Calculated properties

C1b MnAuSn by r²SCAN -> pressure dependence ∂νi/∂P of the highest-frequency vibration 4.0 cm-1/GPa, Grueneisen coefficient of the highest-lying vibrational mode 2.30, γ_min for phonon modes with ω ≥ 50 cm-1 2.0, bulk modulus (K) 92 GPa